We ran r2SCAN+rVV10 on tetragonal PbBe4O5 (space group P-421m) and found that its computed band gap is 2.66 eV. We ran PBE on trigonal PtZnAl3 (space group P3m1) and found that its density is 6.82 g/cm³, its energy above competing phases is 129 meV/atom, its cohesive energy is 3.80 eV/atom and its states at Fermi level is 0.30 per eV per atom. We ran r²SCAN on ZrNbZn6 (space group Fm-3m) and found that its net moment is 0.00 μB/atom. We ran r²SCAN on cubic LaTa2O6 (space group Fm-3m) and found that its computed band gap is 0.00 eV.